With scalar-relativistic r2SCAN, we obtain for an isolated pair of neutral As and I atoms (lowest electronic state found) a HOMO level at 0.7 Å separation of -3.19 eV, a HOMO level at 0.8 Å separation of -3.21 eV, a HOMO level at 0.9 Å separation of -3.25 eV, a HOMO level at 1 Å separation of -3.37 eV, a HOMO level at 1.1 Å separation of -3.51 eV and a HOMO level at 1.2 Å separation of -3.64 eV.
With rev-vdW-DF2//r2SCAN+rVV10, we obtain for AlMe2Cl adsorbed on α-cristobalite SiO2(101) with 4.9 single silanols per nm² (coverage 0.61 per nm², intact) (remark: the same calculation in r2SCAN+rVV10 missed its lab check; counts from the monomer, though the vapour can be largely dimers) an E_slab+ads − E_slab − E_ads,free of -1.26 eV.
Calculations on zirconium on the boron site in Al₇BN₈ (space group Cm, no. 8) (chemically ordered alloy, elemental reservoirs (Δμ_i = 0 for all species)) with r2SCAN with HSE06 band edges (remark: not converged with the cell's size; not checked against measurements) yield an energy of defect formation with the Fermi level at the gap centre of -2.41 eV and a favored charge state for the Fermi level at the gap center of 1 e.
With r2SCAN+rVV10 on rescaled PBEsol geometries, we obtain for cleavage along a (0001) plane doped with Ge at Co sites in Co (space group P6₃/mmc, no. 194) (4.78 Ge atoms/nm² (1 per 4 primitive surface cells), charge-neutral supercell, cleaved between atomic layers 1.98 Å apart) (remark: not checked against measurements) a W_sep(with Ge) − W_sep(pure) per Ge atom for rigid cleavage of -1.20 eV, a σ_max of the rigid traction–separation curve (estimated at the PBEsol peak position) of 30.0 GPa and a relative shift of the maximum traction from the pure-crystal value, estimated at the opening of maximum traction in PBEsol of -18.7 %.
With HSE06-D3//r2SCAN+rVV10, we obtain for SF₆ adsorption on Si(100)-2×1 with a single F on each atom of every dimer (non-dissociative adsorption, θ = 0.85 nm⁻²) (remark: not checked against measurements; at best metastable, as a reacted form is lower in r2SCAN+rVV10) an E_slab+ads − E_slab − E_ads,free of -0.22 eV.
Calculations on the reaction HfCp2Cl2 → Hf(C5H5)2Cl* + Cl* (HfCp2Cl2 = dichlorobis(cyclopentadienyl)hafnium) at a full inhibitor layer of (dimethylamino)trimethylsilane (bound by SiMe3(NMe2) → SiC5H14N* + ½ H2; 2.0 per nm²) on bare W(110) (1.48 nm² cell) with rev-vdW-DF2//r2SCAN+rVV10 (remark: not checked against measurements; a product has no bond to the surface, and might desorb; the inhibitors move aside, over an unknown barrier) yield a reaction energy with the products still adsorbed, referenced to the separated reactants of 0.05 eV.
Calculations on the reaction SnCl* + 3 F* → Sn vacancy + SnF3Cl(g) at a top Sn atom (originally bonded to 6 F) on (001) SnF₄ surface (1.65 nm² slab cell) with r2SCAN+rVV10 (remark: not checked against measurements) yield an etch product desorption energy of 4.44 eV.
With r2SCAN-D4//ωB97X-D3(BJ), we obtain for the gas-phase dissociative ionization e⁻ + TiCl3(StBu) → TiCl3 + StBu⁺ (rearranged) + 2 e⁻ (remark: not checked against measurements) a thermochemical onset at 0 K of 9.22 eV.
Calculations on gaseous Mg(SiH3)2 (name: bis(silyl)magnesium) with ωB97M-V without VV10//ωB97X-D3(BJ) (remark: not checked against measurements) yield an isotropic static electronic polarizability of 15.6 Å³.
Calculations on lutetium-doped Hf₀.₅Zr₀.₅O₂ in the polar Pca2_1 phase, Lu on 12.5% of cation sites with compensating V_O on 3.12% of O sites (zero stress, one Hf₁₄Zr₁₄Lu₄O₆₂ special quasirandom structure (SQS)) with PBEsol (remark: not checked against measurements) yield a calculated band gap E_g (counting any defect levels) of 3.7 eV.
Calculations on oxygen-deficient Zn-doped rutile TiO₂ (1 Ti-site Zn and 1 O vacancy in 8 f.u.) (lowest-energy arrangement identified, zero stress, space group Cm (No. 8), axes of the ideal rutile cell with a ≤ b) with LDA (remark: the same calculation in PBEsol on the r2SCAN+rVV10 structure missed its lab check) yield a clamped-ion permittivity ε_∞,a of 6.38, an ε_∞ along b of 6.38 and an electronic (ion-clamped) permittivity along c of 7.15.
Calculations on MoCl₅(a) → MoCl₄(a) + Cl(a) on the Mo(110) surface with a preadsorbed hydrogen density of 5.3 atoms/nm² (slab cell with a surface area of 1.12 nm²) with harmonic transition-state theory on r2SCAN+rVV10//rev-vdW-DF2 (remark: the same calculation in rev-vdW-DF2 missed its lab check on clean surfaces' barriers; may be too fast, as any rise to the separated fragments isn't counted; further bonds break past the saddle) yield a decadic logarithm of the reactive sticking coefficient at 300 °C in the absence of blocking by the layer of 0.0.